ordered CdSi$_{0.5}$Ge$_{0.5}$P$_{2}$ (#82) by B3PW91 (remark: doubtful: it includes the strain energy of another functional's geometry) → ΔH$_{mix}$ relative to CdGeP$_{2}$ (I-42d) and CdSiP$_{2}$ (I-42d) -0.164 meV/atom